Mg2GeO4 (P-3m1), -1% biaxial strain in the (0001) plane | PBE | static relative permittivity: 8.6
B3 Co4 (C2/c), at 10 GPa | PBEsol | lattice constant a: 6.193 Å | b lattice parameter: 4.795 Å | lattice parameter c: 7.463 Å | mass density: 8.182 g cm⁻³ | mean nearest-neighbour (NN) spacing: 1.924 Å | smallest first-neighbour distance of cobalt: 1.955 Å